We ran B2GP-PLYP-D3(BJ)//ωB97X-D3(BJ) on gaseous PtMe2(PMe3) (name: dimethyl(trimethylphosphine)platinum) (remark: not checked against measurements) and found that its vertical ionization energy is 7.93 eV, its adiabatic ionization energy is 7.09 eV, its EA (vertical) is 0.06 eV, its AEA is 0.38 eV and its E(neutral) − E(anion) at the anion's equilibrium geometry is 0.64 eV.

We ran ωB97M-V//ωB97X-D3(BJ) on gaseous VCl3(OEt) (name: trichloro(ethoxo)vanadium) (remark: not checked against measurements; unsure, as CCSD(T) disagrees) and found that its vertical ionization energy is 9.17 eV, its adiabatic ionization energy is 8.72 eV and its AEA is 3.47 eV.

When gaseous InCp3 (name: tris(cyclopentadienyl)indium) is calculated with B2GP-PLYP-D3(BJ)//ωB97X-D3(BJ) (remark: not checked against measurements), the vertical ionization energy is 7.93 eV, the adiabatic ionization energy is 7.44 eV, the adiabatic EA with rearrangement of the anion is 1.31 eV and the anion VDE (rearranged anion structure) is 2.01 eV.

We ran CCSD(T)//ωB97X-D3(BJ) on gaseous Ti(NMe2)(OH)3 (name: (dimethylamido)trihydroxotitanium) (remark: not checked against measurements) and found that its vertical ionization energy is 8.51 eV, its adiabatic ionization energy is 7.61 eV, its AEA is 0.32 eV and its E(neutral) − E(anion) at the anion's equilibrium geometry is 1.01 eV.

We ran r2SCAN-D4//ωB97X-D3(BJ) on gaseous NbCl5(NHMe2) (name: pentachloro(dimethylamine)niobium) (remark: not checked against measurements) and found that its vertical ionization energy is 9.82 eV, its IP_ad (cation is a complex of weakly interacting fragments) is 8.53 eV, its EA (vertical) is 2.23 eV, its AEA is 2.66 eV and its E(neutral) − E(anion) at the anion's equilibrium geometry is 2.77 eV.

We ran PBE0-D3(BJ)//ωB97X-D3(BJ) on gaseous Si(OMe)3(dmae) (name: (2-dimethylaminoethoxy)trimethoxysilane) (remark: not checked against measurements) and found that its vertical ionization energy is 7.93 eV and its adiabatic ionization energy is 7.08 eV.

When gaseous RhFCl (name: chlorofluororhodium) is calculated with r2SCAN-D4//ωB97X-D3(BJ) (remark: not checked against measurements; this method's vertical and adiabatic electronic energies are in an impossible order, so at least one is poor), the vertical ionization energy is 10.03 eV.

When gaseous CoCp(vtms) (name: (cyclopentadienyl)(vinyltrimethylsilane)cobalt) is calculated with PBE0-D3(BJ)//ωB97X-D3(BJ) (remark: not checked against measurements), the vertical ionization energy is 7.06 eV, the EA (vertical) is 0.32 eV, the AEA is 0.77 eV and the E(neutral) − E(anion) at the anion's equilibrium geometry is 0.89 eV.

When gaseous Nb(NtBu)F (name: (tert-butylimido)fluoroniobium) is calculated with CCSD(T)//ωB97X-D3(BJ) (remark: not checked against measurements), the vertical ionization energy is 7.01 eV, the adiabatic ionization energy is 6.79 eV and the EA (vertical) is 1.06 eV.

When gaseous OsF5 (name: osmium pentafluoride) is calculated with CCSD(T)//ωB97X-D3(BJ) (remark: not checked against measurements; a large triples correction), the vertical ionization energy is 11.83 eV.

When gaseous VEt3(OH) (name: triethyl(hydroxo)vanadium) is calculated with B2GP-PLYP-D3(BJ)//ωB97X-D3(BJ) (remark: not checked against measurements), the vertical ionization energy is 6.82 eV, the adiabatic ionization energy is 6.39 eV, the EA (vertical) is 0.63 eV and the AEA is 1.19 eV.

When gaseous LaCl3(CO) (name: carbonyltrichlorolanthanum) is calculated with PBE0-D3(BJ)//ωB97X-D3(BJ) (remark: not checked against measurements), the vertical ionization energy is 10.49 eV, the adiabatic ionization energy is 9.82 eV, the EA (vertical) is 0.92 eV, the AEA is 1.95 eV and the E(neutral) − E(anion) at the anion's equilibrium geometry is 2.72 eV.

When gaseous YCl3(py) (name: trichloro(pyridine)yttrium) is calculated with PBE0-D3(BJ)//ωB97X-D3(BJ) (remark: not checked against measurements), the vertical ionization energy is 10.02 eV, the adiabatic ionization energy is 9.41 eV, the EA (vertical) is 1.02 eV, the AEA is 1.53 eV and the E(neutral) − E(anion) at the anion's equilibrium geometry is 1.89 eV.

We ran CCSD(T)//ωB97X-D3(BJ) on gaseous ReOF5 (name: pentafluorooxorhenium) (remark: not checked against measurements) and found that its vertical ionization energy is 14.76 eV, its adiabatic ionization energy is 12.99 eV, its EA (vertical) is 4.14 eV and its AEA is 4.59 eV.

When gaseous Sb(OH)(OiPr)2 (name: hydroxodiisopropoxoantimony) is calculated with r2SCAN-D4//ωB97X-D3(BJ) (remark: not checked against measurements), the vertical ionization energy is 8.93 eV, the adiabatic ionization energy is 8.64 eV, the AEA is 0.49 eV and the E(neutral) − E(anion) at the anion's equilibrium geometry is 1.92 eV.